DFT results

According to rev-vdW-DF2, the surface reaction cyclo[CH(CH$_2$CH$_3$)CH$_2$CH$_2$CH$_2$CH$_2$](ads) → cyclo[C(CH$_2$CH$_3$)CH$_2$CH$_2$CH$_2$CH$_2$](ads) + H(ads) on Ru(0001) has a C-H bond length in the transition state (breaking bond) of 1.59 angstrom, a magnitude of the imaginary vibrational wavenumber at the saddle point, slab kept rigid of 908 cm^-1, a q$_{ads}$(TS), net Bader charge of -0.14 e and a zero-point energy correction to the forward activation energy of -0.18 eV.
According to rev-vdW-DF2, the reaction Ti(N(CH3)2)3(Cp)* → Ti(CH3NCH2)(N(CH3)2)2(Cp)* + H* on Si-terminated C54-TiSi2(111) (remark: the barrier may be too low, as DFT didn't follow the whole path) has a C-H bond length in the transition state (breaking bond) of 1.96 angstrom, a magnitude of the imaginary vibrational wavenumber at the saddle point, slab kept rigid of 237 cm^-1, a q$_{ads}$(TS), net Bader charge of -0.52 e and a zero-point energy correction to the forward activation energy of -0.18 eV.
At the rev-vdW-DF2 level, the elementary step CHCHCCH* + * → CHCCHC* + H* on Ir(211) shows a C-H bond length in the transition state (breaking bond) of 1.57 angstrom, a magnitude of the imaginary vibrational wavenumber at the saddle point, slab kept rigid of 940 cm^-1, a q$_{ads}$(TS), net Bader charge of -0.66 e and a zero-point energy correction to the forward activation energy of -0.16 eV.
At the rev-vdW-DF2 level, CH$_2$CCH* → CHCCH* + H* on the Si-terminated (10$\bar{1}$1) surface of hexagonal MoSi$_2$ shows a C-H bond length in the transition state (breaking bond) of 1.73 angstrom, a magnitude of the imaginary vibrational wavenumber at the saddle point, slab kept rigid of 659 cm^-1, a q$_{ads}$(TS), net Bader charge of -2.71 e and a zero-point energy correction to the forward activation energy of -0.16 eV.
At the rev-vdW-DF2 level, the elementary step CH$_3$CH* + * → CH$_3$C* + H* on Al$_3$Ti(110) with Al termination shows a C-H bond length in the transition state (breaking bond) of 1.64 angstrom, a magnitude of the imaginary vibrational wavenumber at the saddle point, slab kept rigid of 740 cm^-1, a q$_{ads}$(TS), net Bader charge of -2.08 e and a zero-point energy correction to the forward activation energy of -0.15 eV.
According to rev-vdW-DF2, the elementary step CH$_2$* + * → CH* + H* on NiSi$_2$(111) with Si termination has a C-H bond length in the transition state (breaking bond) of 1.63 angstrom, a magnitude of the imaginary vibrational wavenumber at the saddle point, slab kept rigid of 795 cm^-1, a q$_{ads}$(TS), net Bader charge of -1.57 e and a zero-point energy correction to the forward activation energy of -0.18 eV.
At the rev-vdW-DF2 level, the dissociation of CHNH$_2$* into CNH$_2$* and H* on the Si-terminated TiSi(210) surface (lattice parameters b < c < a) shows a C-H bond length in the transition state (breaking bond) of 1.69 angstrom, a magnitude of the imaginary vibrational wavenumber at the saddle point, slab kept rigid of 963 cm^-1, a q$_{ads}$(TS), net Bader charge of -1.34 e and a zero-point energy correction to the forward activation energy of -0.15 eV.
At the rev-vdW-DF2 level, the reaction CH2C* → CHC* + H* on Mo(321) shows a C-H bond length in the transition state (breaking bond) of 1.43 angstrom, a magnitude of the imaginary vibrational wavenumber at the saddle point, slab kept rigid of 761 cm^-1, a q$_{ads}$(TS), net Bader charge of -1.42 e and a zero-point energy correction to the forward activation energy of -0.13 eV.